First-principles data

HfZrS2Se2 [P3m1], Sb-on-Se substitution (Sb(Se)) (site 4 of 4), 1/16 substitution | rVV10 (remark: doubtful: the moment doesn't fit the electron count, so bands are partly filled on this k-mesh) | total spin moment m_s of the cell 0.556 μB | highest spin moment of any atom 0.165 μB
Sc5AlN6 [Pmmm], neutral Sc vacancy (site 3 of 3), 48-atom cell, from the pure elements | DFT-PBEsol | ΔE_f 9.54 eV
CoCuAl [P21/m], neutral Cu on the Co site (Cu(Co)), supercell size: 24 atoms | DFT-HSE06 | density of electronic states g(E) within roughly 0.4 eV on either side of the Fermi level 0.241 states/eV per atom | spin polarization around the Fermi energy -16.46 % | total spin moment m_s of the cell 12.32 μB | highest spin moment of any atom 1.912 μB
beta-copper(II) selenide, I-on-Se substitution (I(Se)) (4-fold site), 1/18 substitution | DFT-HSE06 | energy of substitution 0.31 eV
Sn3O4 (tritin tetroxide) [P21/c], Ta-on-Sn substitution (Ta(Sn)) (3-fold site), 1/12 substitution | rVV10 (remark: doubtful: the cell isn't fully relaxed) | energy of substitution 0.41 eV
Be2Nb3 [P4/mbm], Mo-on-Nb substitution (Mo(Nb)) (12-fold site), 1/18 substitution | rMS-RPBEl (remark: doubtful: it includes the strain energy of another functional's geometry) | energy of substitution -0.28 eV
Y4BiTe3 [Cmmm] | DFT-HSE06 | enthalpy of formation -1.44 eV atom⁻¹
BePbSb2 [I-42d] | DFT-PBEsol | volume per atom 28.7 A^3/atom
(001) SrZn surface [Pnma], film 15.5 angstroms in thickness | r²SCAN+D3(BJ)-ATM | density of electronic states g(E) within roughly 0.2 eV on either side of the Fermi level 0.810 states/eV per atom
MnSb2 [Pa-3], (001) surface, 6.5 Å film | DFT-PBEsol | density of electronic states g(E) within roughly 0.2 eV on either side of the Fermi level 0.697 states/eV per atom | spin polarization around the Fermi energy -43.65 % | highest spin moment of any atom 2.668 μB
Zr3MoZn2 [Cmmm] | DFT-PBEsol | density of electronic states g(E) within roughly 0.4 eV on either side of the Fermi level 0.781 states/eV per atom | Voigt–Reuss–Hill shear modulus 41.20 GPa | polycrystalline Young's modulus (Hill) 111.5 GPa | maximum phonon frequency at Γ (simulation cell) 216.2 cm⁻¹ | ν_VRH 0.354 | longitudinal acoustic velocity (polycrystalline average) 4.858 km s⁻¹
(001) RhPt2 surface [I41/amd], film 17.4 angstroms in thickness | DFT-PBEsol | density of electronic states g(E) within roughly 0.2 eV on either side of the Fermi level 1.798 states/eV per atom
Co4Ag5Cu3 [P3m1], Fe-on-Co substitution (Fe(Co)) (next to 9 Co and 3 Cu), doped with 8.33% iron | DFT-r2SCAN | density of electronic states g(E) within roughly 0.4 eV on either side of the Fermi level 0.550 states/eV per atom | spin polarization around the Fermi energy -51.61 % | total spin moment m_s of the cell 23.24 μB | highest spin moment of any atom 3.017 μB
(110) HfRhNiSn surface [F-43m], film 4.5 angstroms in thickness | DFT-r2SCAN | density of electronic states g(E) within roughly 0.2 eV on either side of the Fermi level 0.850 states/eV per atom
PtPd2Te6 [R-3], (10-11) surface, 11.3 Å film | r²SCAN+SOC | vacuum work function 4.90 eV
ZrTiN [C2/m], (010) surface, 9.5 Å film | DFT-HSE06 | density of electronic states g(E) within roughly 0.2 eV on either side of the Fermi level 0.560 states/eV per atom
K3H2GeNO3 [P-1] | DD-RSH-CAM | calculated max. energy gap near E_F 7.404 eV | calculated energy separation between the highest filled and lowest empty states 7.404 eV
(11-20) PdNiF6 surface [R-3], film 12.3 angstroms in thickness | DFT-HSE06 | ionization energy 9.89 eV
Sr6Pt2Pd, (10-10) slab, ca. 13 Å thick, in the ordered crystal's own setting | MS-B86bl | vacuum work function 2.53 eV
W3AgRh8 [P1], well-separated dopants | optB86b-vdW (remark: doubtful: the average over energy may be far from the value at the Fermi level itself, and can even change the other way) | density of electronic states g(E) within roughly 0.4 eV on either side of the Fermi level 0.722 states/eV per atom
W3B2 [P4/mbm] | DFT-PBEsol | enthalpy of formation -0.32 eV atom⁻¹
SrLaCoH6 [F-43m], neutral La vacancy, 36-atom cell, from the pure elements | r²SCAN-L (remark: doubtful: it includes the strain energy of another functional's geometry) | ΔE_f 1.89 eV
Mg5Rh6Sn [C2/m], neutral Rh vacancy (V(Rh)) (next to 6 Mg and 2 Sn), supercell size: 36 atoms | GAM | density of electronic states g(E) within roughly 0.4 eV on either side of the Fermi level 0.504 states/eV per atom
BiGaO3 [R-3] | DFT-HSE06 (remark: doubtful: it relaxed to a cell whose proportions differ from the given one's by over 8%) | volume per atom 17.1 A^3/atom
Fr2AlSb2 [C2/c] | DFT-r2SCAN (remark: doubtful: the average over energy may be far from the value at the Fermi level itself, and can even change the other way) | density of electronic states g(E) within roughly 0.4 eV on either side of the Fermi level 0.786 states/eV per atom
(100) Ga2BAs3 surface [I-4m2], film 9.4 angstroms in thickness | r²SCAN+D3(BJ) | surface energy 0.90 J m-2
K3ScH2F4 [C2/m] | DFT-HSE06 | nearest-neighbor distance averaged over F atoms 2.010 angstrom | nearest-neighbor distance averaged over H atoms 2.033 angstrom
(110) ScCrO4 surface [I41/amd], film 4.8 angstroms in thickness | DFT-PBEsol | surface energy 0.72 J m-2
(10-10) LaCuIn surface [P-62m], film 19.3 angstroms in thickness | DFT-r2SCAN | density of electronic states g(E) within roughly 0.2 eV on either side of the Fermi level 0.696 states/eV per atom
(001) Ca2LaSbO6 surface [P21/c], film 4.1 angstroms in thickness | PBEsol+D3 | ionization energy 3.39 eV
ScRuSi [P-62m], (10-10) surface, 5.9 Å film | DFT-HSE06 | vacuum work function 3.97 eV
InGa3Al4As8 [C2], neutral Al vacancy (site 1 of 3), 32-atom cell | DFT-r2SCAN | average outward breathing displacement of the defect's nearest neighbours -0.088 angstrom | maximum change in position of a host atom 0.283 angstrom